Ti3Cu2Si3 (Cmcm, no. 63); DFT-PBE; ΔHf: -0.6 eV/atom